Calculated properties

We ran HSE06 on substitutional Zn on an Hf site near the amorphous HfO₂/amorphous In₃GaZn₂O₈ interface (1.7 Å from interface 2 in a-HfO₂, coordinated by 6 O) (remark: one site in one model; involves a charge at which the stack's own anions bond to each other; not converged with the cell's size; this method missed its lab check) and found that its (0/-2) charge transition level above the a-HfO₂ VBM is 1.64 eV and its depth of the (0/-2) defect level below the conduction band edge of amorphous HfO₂ is 3.92 eV.
We ran PBEsol on the band of the antisymmetric C-H stretch of CH3 bonded to N (the lower in wavenumber of 2 such; 2 modes per cell) at the reacting site before the step N-Hf(NH2)(NEtMe)2* + NH3 → N-Hf(NH2)2(NEtMe)* + HNEtMe (earlier: Hf(NEtMe)4 binds at N-H and loses NEtMe as HNEtMe, then NH3 replaces the grafted group's NEtMe with NH2, releasing HNEtMe) on β-Si3N4(0001) with 6.0 NH2 and 6.0 NH per nm² (1.5 nm² cell) (remark: not checked against measurements; rough, from few k-points) and found that its IIR per cell (in-plane, x + y) is 57 km/mol.
When a short-circuited Mo(110)/wurtzite Al₀.₆₇Sc₀.₃₃N(0001)/Mo(110) capacitor (8 cation planes thick, ordered alloy with zigzag chains of the rarer cation, bcc Mo strained to fit the film, abrupt single-domain model, with Ru in place of the metal of the electrode's first plane at its top interface, polarized away from the top interface, at the interface that the polarization points toward) is calculated with r2SCAN+rVV10 (remark: not checked against measurements; an electrode reconstructed), the d(outermost film cations–first electrode plane) is 2.59 Å, the first-layer buckling of the electrode is 0.46 Å, the Q_Bader/A of the electrode's nearer half is -3.12 e/nm², the average Bader charge per N atom in the film's outermost N layer is -2.21 e and the maximum vertical offset Δz of the film's N from its outermost cations (positive toward the electrode) is -0.29 Å.
We ran HSE06 on the point defect Ni_Mg in magnesium oxide (MgO) (total magnetization (μB): 1 for q = +1, 2 for q = 0) and found that its E(+/0) - E_VBM is 1.01 eV and its E_CBM - E(+/0) is 5.53 eV.
We ran rev-vdW-DF2 on O* on Mo(321) with 2.7 pre-adsorbed CH₂CHCH₂* per nm² (simulation cell of 1.11 nm² in the surface plane) (remark: this method missed its lab check on clean surfaces) and found that its formation energy relative to H₂O(g) and H₂(g) is -1.77 eV and its adsorption energy penalty vs. the clean surface (positive = weaker binding) is 0.05 eV.
We ran ωB97X-D3(BJ) on gaseous MgCp(OSiMe3) (name: (cyclopentadienyl)(trimethylsiloxo)magnesium) and found that its distance from the magnesium centre to a ligand carbon atom is 2.299 Å, its d(Mg–O) is 1.791 Å and its angle subtended at Mg by the cyclopentadienyl ring centre and the O atom is 180 degrees.
We ran PBE0-D3(BJ) on r2SCAN+rVV10 geometries on the reaction La-O + CH3OH → La-OCH3 + H-O of one molecule with one La-O bond in amorphous-phase LaAlO₃ (one typical site with d(La–O) = 2.33 Å, CN(attacked La) = 7 O, CN(leaving O) = 1 Al + 2 La, angles at O = 98° and 131° to this bond) (remark: a learned potential made the glass) and found that its calculated supercell bandgap at the Γ point prior to insertion of the molecule is 6.04 eV and its calculated cell bandgap at the Γ point with the molecule adjacent, prior to reaction is 6.01 eV.
We ran LAK on r2SCAN geometries on a Ga atom (bonded to 4 O; 2.52 Å from the defect) at interstitial H (charge -1; as a hydroxyl; nearest metals Ga at 2.5 Å, In at 2.7 Å, Ga at 2.7 Å, In at 2.9 Å and Ga at 3.1 Å) in amorphous In-Ga-Zn-O (In:Ga:Zn = 3:1:1) (remark: such values missed their lab check; a learned potential made the glass; it may ionize in a larger cell; metals trap two of the electrons, and in HSE06 such forms are almost never as stable as charge +1; includes a lasting rearrangement of the glass) and found that its ⁷¹Ga quadrupole coupling constant (C_Q) is -7.3 MHz.
When an O atom (bonded to 3 Ga; 2.77 Å from the defect) at an O vacancy holding one H (charge -1; as H on metal; the missing O was bonded to 3 Ga; nearest metals Ga at 1.6 Å, Ga at 1.7 Å, Ga at 2.1 Å, Ga at 3.4 Å and Ga at 3.5 Å) in amorphous In-Ga-Zn oxide (In:Ga:Zn = 1:4:1) is calculated with r2SCAN (remark: not checked against measurements; a learned potential made the glass; metals trap two of the electrons, and in HSE06 such forms are almost never as stable as charge +1; without the cell's charged background, about 0.2 eV higher per unit of positive charge; with the core hole its sign may differ), the O 1s XPS binding energy shift (initial-state approximation) referenced to the mean of all O sites in the defect-free film is 0.30 eV and the initial-state oxygen 1s core-electron binding energy minus that of the same atom without the defect is 0.12 eV.
When the gas-phase reaction RuBr3 + SiH4 → RuHBr2 + SiH3Br is calculated with CCSD(T)//PBE0-D3(BJ) (remark: not checked against measurements; the program warned about an electronic state), the ΔH_298K for the reaction is -40.4 kJ mol⁻¹.
We ran ωB97M-V//ωB97X-D3(BJ) on the gas-phase dissociation Y(iPr-fmd)3⁺ → Y(iPr-fmd)2⁺ + iPr-fmd (iPr-fmd: N,N'-diisopropylformamidinato) (remark: not checked against measurements) and found that its energy of dissociation at 0 K is 2.53 eV.
When an O₂Si≡Si• centre near the SiO₂/Si(001) interface, model 2 (0.9 Å into the amorphous SiO2 from interface 1, total charge 0, reaction: Si-F + H2O → Si-OH + HF) is calculated with r2SCAN + harmonic transition-state theory (remark: one path at one site in one model; the products have a lower arrangement; only H's modes are counted, with one too many at the saddle; no tunnelling; not checked against measurements), the factor by which the reverse reaction is faster with hydrogen than with deuterium at 125 °C is 1.1 and the factor by which the reverse reaction is faster with hydrogen than with deuterium at 400 °C is 1.1.
When the point defect Mg_Si in molybdenum disilicide (MoSi₂) in I4/mmm is calculated with RPBE on r2SCAN geometries (remark: not checked against measurements; may not be converged with the cell's size), the solution energy of Mg relative to bulk Mg and bulk Si is 1.26 eV.
When a free-standing (001) film of 6 cation layers cut from antipolar orthorhombic (Pbca) HfO2 (indexed on a 10.0 × 5.2 × 5.0 Å cell, bare, doped with 2 Gd for Hf and 1 O vacancy per 52 Å² cell, dopants in the second cation layer) is calculated with PBEsol on r2SCAN+rVV10 geometries (remark: not checked against measurements; includes a move of the O vacancy to the surface), the solution energy relative to bixbyite Gd₂O₃ and monoclinic HfO₂ is -0.004 eV per Gd and the doping-induced shift of the dopant-side vacuum level relative to the far-side vacuum level is 0.03 eV.
We ran HSE06 on a vacancy of In beside an adatom of H in free-standing monolayer InSe (remark: such sites, shapes and spins missed their lab check) and found that its total magnetic moment (spin only) in charge state -1 is 1 Bohr magnetons, its d_min(H–Se) in charge state -1 is 1.47 Å, its out-of-plane height of H above the monolayer's outer atomic plane in the -1 charge state is 1.01 Å, its atomic charge of H by Bader partitioning, total charge -1 is -0.07 e, its total magnetic moment (spin only) in charge state -2 is 0.0 Bohr magnetons and its d_min(H–Se) in charge state -2 is 1.47 Å.
When the reaction (Cp)* → cyclo[CCHCHCHCH]* + H* on Si-terminated MnP-type RhSi(011) (axes b < a < c) precovered with 12.6 Si per nm² (1.58 nm² cell) is calculated with rev-vdW-DF2 (remark: the barrier may be too high, as the path starts above the reactants' lowest state; the surface itself rearranges; the search may have missed a lower arrangement of the layer), the carbon-hydrogen distance in the activated complex (bond being broken) is 1.39 Å, the absolute value of the transition-state imaginary frequency, frozen slab is 894 cm^-1, the Bader charge on the adsorbate in the transition state (net) is -1.36 e and the ZPE correction to the forward barrier is -0.20 eV.